Calculated properties

monoclinic Sc8As4S3 (C2/m, #12), Ti_Sc (next to 2 As and 3 S), on 1 of 16 sublattice sites by vdW-DF2 (remark: doubtful: it includes the strain energy of another functional's geometry) -> substitution energy 1.47 eV
tetragonal Pt4NiAg (P4/mmm, #123) by PBEsol -> heat of formation -0.02 eV per atom
orthorhombic Ti4Au4AlIn3 (Imm2, #44) by PBEsol -> polycrystalline shear wave velocity 2.187 km s⁻¹, θD from elastic constants 281.0 K
Ag2Ga3Sn3 (C222) by HSEsol (remark: doubtful: it relaxed to a cell whose proportions differ from the given one's by over 8%) -> mean atomic volume 20.8 Å³/atom
chalcopyrite CdSiSb2, Ga_Si, on 1 of 8 sublattice sites by r2SCAN -> theoretical largest gap near EF 0.524 eV, theoretical occupied-unoccupied gap 0.000 eV
In4PAs3 (R-3m), (10-10) surface, 5.7 Å film by SG4 -> density of states within about 0.2 eV of the Fermi energy 0.303 states/eV per atom
CaAuBi (Cmc21), Si substituting for Bi, 1 in 8 by optPBE-vdW -> density of states within about 0.4 eV of the Fermi energy 0.171 states/eV per atom
trigonal BaOsTeO6 (P312, #149), neutral Ne_i, supercell of 27 atoms by HSE03 (remark: doubtful) -> theoretical largest gap near EF 0.988 eV
monoclinic In4Ga4P7As (Cm, #8), Pb_In (site 1 of 4), on 1 of 12 sublattice sites by HSE06 -> theoretical largest gap near EF 1.160 eV, theoretical occupied-unoccupied gap 0.000 eV
trigonal Rh2Co (P-3m1, #164) by HSE06 -> density of states within about 0.2 eV of the Fermi energy 0.693 states/eV per atom, near-EF spin polarization -25.48 %, highest spin magnetic moment among all atomic sites 2.178 μB
YInI6, neutral Y_In in a sheet, supercell of 32 atoms by r2SCAN -> EA 4.58 eV
monoclinic LaRhGe (C2/m, #12) by WC -> theoretical E_gap 0.00 eV
rhombohedral Ag4Cu3 (R-3m, #166), neutral V_Ag (next to 12 Ag), supercell of 28 atoms, under copper-rich conditions by r2SCAN -> defect formation energy 0.72 eV
InGa3AlP5 (Cm) by HSE06 -> theoretical Eg^dir 2.143 eV
PtAu4Cu5 (P4/mmm) by PBEsol -> mean atomic volume 14.0 Å³/atom
orthorhombic B2NP (Pmn21, #31) by r²SCAN+D3(BJ)-ATM -> orientationally averaged effective hole mass (harmonic average) 0.349 m₀
triclinic Hg3As2Cl2 (P-1, #2), S_As, on 1 of 10 sublattice sites by TASK -> theoretical largest gap near EF 0.711 eV, theoretical occupied-unoccupied gap 0.000 eV
orthorhombic NiSi (Pmmn, #59), Ga_Ni, on 1 of 16 sublattice sites by r2SCAN (remark: doubtful: the k-mesh, or the interpolation on it, may be too coarse) -> unit-cell edge length a 2.970 Å, length of lattice vector b 3.325 Å
monoclinic PdTe5 (P2/m, #10) by HSEsol -> density of states within about 0.4 eV of the Fermi energy 0.319 states/eV per atom
tetragonal NpS2(0 0 1) surface (P4/nmm, #129), film 7.5 angstroms in thickness by HISS -> theoretical E_gap 0.00 eV
HfZrO4 (I41/amd), (110) surface, 3.6 Å film by HSE12s -> EA 1.78 eV
rhombohedral Mg2YCu9 (R-3m, #166), Au_Cu (site 1 of 3), 3.7% Au substitution by r2SCAN -> density of states within about 0.4 eV of the Fermi energy 0.410 states/eV per atom
V5Ir (Cmmm), (100) surface, 8.5 Å film by r²SCAN+rVV10 -> work function φ 4.98 eV
BaZnP, slab model of the (010) surface, thickness: approx. 12 Å, indexing: ordered cell by PBEsol -> EA 2.75 eV